Computed values

Q: What does PBEsol give for the band of the bend of OH bonded to Si (mixed with the Si-O stretch of OH bonded to Si; motion of the slab's own bonds; one mode per cell) at the reacting site before the step O-MoCl3(OH)* + H2O → O-MoCl2(OH)2* + HCl (earlier: MoCl5 binds at O-H and loses Cl as HCl, then H2O replaces the grafted group's Cl with OH, releasing HCl) on hydroxylated α-cristobalite SiO$_2$(101) (single silanols, 4.9 OH/nm²) (simulation cell of 1.6 nm²) (remark: such values missed their lab check in r2SCAN+rVV10)?
A: The harmonic wavenumber is 988 cm-1.